Simulation summary

Compound & Symmetry & Case & Theory & Remark & Result & measured \\
\hline
Sc3AlN4 & P21/m & -3.6% biaxial strain in the (001) plane & DFT (r2SCAN) & - & lattice parameter a 5.207 Å; b 3.001 Å; c 10.45 Å; calculated density 4.489 g/cm3; mean nearest-neighbour distance 2.127 Å; minimum distance from Al to its nearest neighbors 2.054 Å & - \\
WSSe & P6̄m2 & - & PBE+D3(BJ) & - & lattice parameter a 3.214 Å; c 12.47 Å; calculated density 8.780 g/cm3; mean nearest-neighbour distance 2.473 Å & - \\
Nd₄FeIn & F4̄3m & - & DFT (PBE) & - & lattice parameter a 13.89 Å & - \\
CoNiTe₂ & P3̄m1 & - & DFT (PBE) & - & lattice parameter a 3.972 Å; c 5.289 Å; calculated density 8.566 g/cm3; mean nearest-neighbour distance 2.625 Å; minimum distance from Co to its nearest neighbors 2.619 Å; longest Co bond length in the first coordination shell 2.644 Å & - \\
KYCrO3 & Imm2 & - & DFT (PBEsol) & not the ground state & lattice parameter a 3.392 Å; b 3.813 Å; c 12.21 Å; calculated density 4.797 g/cm3; mean nearest-neighbour distance 2.066 Å & - \\
HZO & Pc & - & DFT (PBE) & - & lattice parameter a 5.108 Å; b 5.079 Å; c 5.298 Å; calculated density 8.063 g/cm3; mean nearest-neighbour distance 2.076 Å; interaxial angle β in the conventional cell 90.25 ° & - \\
Ni₂CuSn & F4̄3m & at 8 GPa & DFT (PBE) & - & lattice parameter a 5.908 Å; calculated density 9.653 g/cm3; mean nearest-neighbour distance 2.558 Å; minimum distance from Ni to its nearest neighbors 2.558 Å; longest Ni bond length in the first coordination shell 2.558 Å; volume change -4.766 % & - \\
Bi2O3 & Fd-3m & - & r²SCAN+D3(BJ) & - & lattice parameter a 11.19 Å; calculated density 8.846 g/cm3; mean nearest-neighbour distance 2.117 Å & Bi2O3 (α, P21/c): density 9.39 g/cm³ \\
Mo₂S₂SeTe & P3m1 & +2% uniaxial strain along [0001] & PBE+D3(BJ) & - & lattice parameter a 3.258 Å; c 12.89 Å; calculated density 6.484 g/cm3; mean nearest-neighbour distance 2.502 Å; minimum distance from Mo to its nearest neighbors 2.427 Å; longest Mo bond length in the first coordination shell 2.700 Å & - \\
MnSiN2 & Cm & -4.5% uniaxial strain along [001] & DFT (PBEsol) & - & lattice parameter a 4.984 Å; b 2.859 Å; c 5.183 Å; calculated density 4.993 g/cm3; mean nearest-neighbour distance 1.757 Å; minimum distance from Si to its nearest neighbors 1.683 Å & unstrained MnSiN2 (β-NaFeO2 type, Pna21): density 4.22 g/cm³ (directly measured, not X-ray) \\
TiWCP & R3m & +3.6% biaxial strain in the (10-10) plane & DFT (PBEsol) & - & lattice parameter a 3.107 Å; c 18.20 Å; calculated density 8.743 g/cm3; mean nearest-neighbour distance 2.206 Å; minimum distance from Ti to its nearest neighbors 2.084 Å; longest Ti bond length in the first coordination shell 2.133 Å & - \\
Al3B5N8 & Pmm2 & at 4 GPa & rev-vdW-DF2 & - & lattice parameter a 5.422 Å; b 6.037 Å; c 4.808 Å; calculated density 2.607 g/cm3; mean nearest-neighbour distance 1.507 Å; minimum distance from B to its nearest neighbors 1.384 Å & - \\
VMo₂NbO₈ & Pmmm & - & DFT (r2SCAN) & doubtful & lattice parameter a 2.798 Å; b 6.796 Å; c 6.875 Å; calculated density 5.890 g/cm3; mean nearest-neighbour distance 1.967 Å; minimum distance from V to its nearest neighbors 1.961 Å & - \\
rock-salt germanium telluride & - & - & DFT (PBEsol) & - & lattice parameter a 5.906 Å; calculated density 6.455 g/cm3; mean nearest-neighbour distance 2.953 Å & a = 5.996 Å (rock salt), density 6.16 g/cm³ (cubic, 298 K) \\
SnGe3Si2N8 & Pm & - & DFT (PBE) & - & lattice parameter a 8.073 Å; b 3.105 Å; c 8.156 Å; calculated density 4.706 g/cm3; mean nearest-neighbour distance 1.808 Å; interaxial angle β in the conventional cell 119.4 ° & - \\
Na₂CuBi & Fm3̄m & at 8 GPa & DFT (PBEsol) & - & lattice parameter a 6.737 Å; calculated density 6.920 g/cm3; mean nearest-neighbour distance 2.917 Å; mean bond length between the Na site and its 8 nearest neighbours 2.917 Å & - \\
GdReB₄ & Pbam & - & PBE+U & - & lattice parameter a 6.008 Å; b 11.62 Å; c 3.639 Å & - \\
ZrTiN₂I₂ & Pmm2 & - & PBE+D3(BJ) & - & lattice parameter a 3.626 Å; b 4.010 Å; c 9.126 Å; calculated density 5.269 g/cm3; mean nearest-neighbour distance 2.335 Å; minimum distance from I to its nearest neighbors 2.827 Å & - \\
HfZrCrN₃ & P3m1 & - & DFT (PBEsol) & - & lattice parameter a 3.151 Å; c 7.307 Å; calculated density 9.615 g/cm3; mean nearest-neighbour distance 2.156 Å; minimum distance from Hf to its nearest neighbors 2.189 Å; longest Hf bond length in the first coordination shell 2.233 Å & - \\
HfZr₂S₆ & P3̄m1 & - & r²SCAN+D3(BJ) & - & lattice parameter a 3.653 Å; c 17.54 Å; calculated density 4.533 g/cm3; mean nearest-neighbour distance 2.553 Å; minimum distance from S to its nearest neighbors 2.541 Å; longest S bond length in the first coordination shell 2.559 Å & - \\
VGa₃ & Pm3̄n & - & DFT (PBEsol) & not the ground state; doubtful & lattice parameter a 5.004 Å; mean nearest-neighbour distance 2.576 Å; minimum distance from Ga to its nearest neighbors 2.502 Å; longest Ga bond length in the first coordination shell 3.065 Å & - \\
In3Al2P5 & I-4m2 & +1% biaxial strain in the (001) plane & DFT (PBEsol) & - & lattice parameter a 4.079 Å; c 28.23 Å; calculated density 3.911 g/cm3; mean nearest-neighbour distance 2.466 Å; minimum distance from P to its nearest neighbors 2.400 Å; longest P bond length in the first coordination shell 2.540 Å & - \\
BaSrHf₂O₆ & P4/mmm & - & DFT (PBE) & - & lattice parameter a 4.179 Å; c 8.358 Å; calculated density 7.710 g/cm3; mean nearest-neighbour distance 2.253 Å; minimum distance from O to its nearest neighbors 2.061 Å; longest O bond length in the first coordination shell 2.118 Å & - \\
Pr₂MnPt₄In₃ & P2₁/m & - & DFT (PBE) & - & lattice parameter a 10.20 Å; b 4.465 Å; c 10.26 Å; interaxial angle β in the conventional cell 115.6 ° & - \\